Calculated properties

crystal	system	functional	remark	result
amorphous In-Ga-Zn-O (In:Ga:Zn = 5:1:3)	O atom (bonded to 2 In and 2 Zn; 2.34 Å from the defect) at interstitial H (charge -1; as H on metal; nearest metals In at 1.8 Å, Zn at 1.9 Å, In at 2.3 Å, Ga at 2.5 Å and Zn at 3.4 Å)	r2SCAN meta-GGA	not checked against measurements; a learned potential made the glass; usually not the lowest form at this charge; without the cell's charged background, about 0.2 eV higher per unit of positive charge; with the core hole its sign may differ	ΔE_B(O 1s, initial state) with respect to the pristine-film O average 0.07 eV; O 1s BE shift (initial state only, same atom, defective minus pristine) -0.28 eV
amorphous Ga-Zn-O with Ga:Zn = 1:5	O atom (bonded to 1 Ga and 2 Zn; 3.71 Å from the defect) at an O vacancy (charge 0; the missing O was bonded to 4 Zn; nearest metals Zn at 1.5 Å, Zn at 1.6 Å, Zn at 2.3 Å, Zn at 2.4 Å and Zn at 3.6 Å)	r2SCAN meta-GGA	not checked against measurements; a learned potential made the glass; with the core hole its sign may differ	ΔE_B(O 1s, initial state) with respect to the pristine-film O average -0.38 eV; O 1s BE shift (initial state only, same atom, defective minus pristine) -0.03 eV
amorphous InGaZnO4 (cooled at 270 K/ps)	O atom (bonded to 3 In; 3.34 Å from the defect) at an O vacancy (charge 0; the missing O was bonded to 3 In and 1 Ga; nearest metals In at 1.5 Å, In at 2.1 Å, In at 2.4 Å, Ga at 2.8 Å and In at 3.7 Å)	r2SCAN meta-GGA	not checked against measurements; a learned potential made the glass; with the core hole its sign may differ	ΔE_B(O 1s, initial state) with respect to the pristine-film O average -0.28 eV; O 1s BE shift (initial state only, same atom, defective minus pristine) -0.01 eV
amorphous In-Ga-Zn-O (In:Ga:Zn = 10:1:1)	O atom (bonded to 3 In and 1 Ga; 2.83 Å from the defect) (the lower in shift of 2 such) at an O vacancy holding one H (charge +1; as H on metal; the missing O was bonded to 4 In; nearest metals In at 2.0 Å, In at 2.3 Å, In at 2.6 Å, In at 2.7 Å and Ga at 3.4 Å)	r2SCAN meta-GGA	not checked against measurements; a learned potential made the glass; without the cell's charged background, about 0.2 eV higher per unit of positive charge; with the core hole its sign may differ	ΔE_B(O 1s, initial state) with respect to the pristine-film O average -0.07 eV; O 1s BE shift (initial state only, same atom, defective minus pristine) 0.32 eV
amorphous In-Ga-Zn-O (In:Ga:Zn = 3:1:1)	O atom (bonded to 2 Ga and 1 Zn; 3.47 Å from the defect) at an O vacancy holding two H (charge 0; as two H on metals; the missing O was bonded to 1 In and 3 Zn; nearest metals Zn at 1.9 Å, Zn at 2.1 Å, In at 2.1 Å, Zn at 2.8 Å and Zn at 3.3 Å)	r2SCAN meta-GGA	not checked against measurements; a learned potential made the glass; with the core hole its sign may differ	ΔE_B(O 1s, initial state) with respect to the pristine-film O average -0.31 eV; O 1s BE shift (initial state only, same atom, defective minus pristine) -0.09 eV
amorphous In-Zn-O with In:Zn = 5:1	O atom (bonded to 3 In; 3.21 Å from the defect) at an O vacancy holding one H (charge +1; as H on metal; the missing O was bonded to 4 In; nearest metals In at 2.2 Å, In at 2.3 Å, In at 2.5 Å, In at 2.7 Å and Zn at 2.9 Å)	r2SCAN meta-GGA	not checked against measurements; a learned potential made the glass; without the cell's charged background, about 0.2 eV higher per unit of positive charge; with the core hole its sign may differ	ΔE_B(O 1s, initial state) with respect to the pristine-film O average -0.05 eV; O 1s BE shift (initial state only, same atom, defective minus pristine) 0.01 eV
amorphous In-Ga-Zn-O (In:Ga:Zn = 3:1:2)	O atom (bonded to 2 In, 1 Ga and 1 Zn; 3.17 Å from the defect) at an O vacancy (charge 0; the missing O was bonded to 2 In and 1 Ga; nearest metals In at 1.7 Å, In at 1.9 Å, Ga at 2.3 Å, In at 3.3 Å and In at 3.7 Å)	r2SCAN meta-GGA	not checked against measurements; a learned potential made the glass; it may ionize in a larger cell; with the core hole its sign may differ	ΔE_B(O 1s, initial state) with respect to the pristine-film O average 0.12 eV; O 1s BE shift (initial state only, same atom, defective minus pristine) 0.15 eV
amorphous In-Ga-Zn-O (In:Ga:Zn = 4:2:3)	O atom (bonded to 2 In and 1 Zn; 3.08 Å from the defect) at interstitial H (charge -1; as H on metal; nearest metals In at 1.9 Å, Ga at 2.0 Å, Ga at 2.1 Å, Ga at 2.8 Å and Zn at 3.4 Å)	r2SCAN meta-GGA	not checked against measurements; a learned potential made the glass; usually not the lowest form at this charge; without the cell's charged background, about 0.2 eV higher per unit of positive charge; with the core hole its sign may differ	ΔE_B(O 1s, initial state) with respect to the pristine-film O average -1.09 eV; O 1s BE shift (initial state only, same atom, defective minus pristine) -0.27 eV
amorphous In-Ga oxide (In:Ga = 1:2)	O atom (bonded to 2 In and 2 Ga; 2.32 Å from the defect) at an O vacancy (charge 0; the missing O was bonded to 1 In and 2 Ga; nearest metals Ga at 1.4 Å, Ga at 2.0 Å, In at 2.1 Å, Ga at 3.4 Å and Ga at 3.4 Å)	r2SCAN meta-GGA	not checked against measurements; a learned potential made the glass; with the core hole its sign may differ	ΔE_B(O 1s, initial state) with respect to the pristine-film O average -0.27 eV; O 1s BE shift (initial state only, same atom, defective minus pristine) 0.13 eV
amorphous In-Ga-Zn-O (In:Ga:Zn = 1:3:2)	O atom (bonded to 1 In and 2 Ga; 2.70 Å from the defect) at interstitial H (charge -1; as H on metal; nearest metals In at 1.8 Å, Ga at 2.7 Å, Ga at 2.7 Å, Zn at 2.8 Å and Zn at 2.9 Å)	r2SCAN meta-GGA	not checked against measurements; a learned potential made the glass; usually not the lowest form at this charge; without the cell's charged background, about 0.2 eV higher per unit of positive charge; with the core hole its sign may differ	ΔE_B(O 1s, initial state) with respect to the pristine-film O average 0.15 eV; O 1s BE shift (initial state only, same atom, defective minus pristine) -0.11 eV
amorphous In-Ga-Zn-O (In:Ga:Zn = 2:2:1)	O atom (bonded to 2 In and 1 Ga; 3.12 Å from the defect) at interstitial H (charge +1; as a hydroxyl; nearest metals Zn at 2.4 Å, Zn at 2.4 Å, In at 2.7 Å, In at 3.4 Å and Ga at 3.5 Å)	r2SCAN meta-GGA	not checked against measurements; a learned potential made the glass; without the cell's charged background, about 0.2 eV higher per unit of positive charge; with the core hole its sign may differ	ΔE_B(O 1s, initial state) with respect to the pristine-film O average 0.28 eV; O 1s BE shift (initial state only, same atom, defective minus pristine) -0.01 eV
amorphous In-Ga oxide (In:Ga = 1:1)	O vacancy holding one H (charge +1)	r2SCAN meta-GGA	not checked against measurements; a learned potential made the glass; without the cell's charged background, about 0.2 eV higher per unit of positive charge; with the core hole its sign may differ; some sites include a lasting rearrangement of the glass	initial-state O 1s binding energy shift (averaged over O atoms within 4 Å of the defect, relative to the same atoms in the defect-free structure, mean of 12 sites) 0.07 eV; ΔBE(O 1s) (initial state, with defect minus without for the same atoms, mean over O at r ≤ 4 Å from the defect, min over 12 sites) -0.03 eV; initial-state O 1s BE shift (avg. over O within 4 Å of the defect vs. same atoms without it, max. of 12 sites) 0.21 eV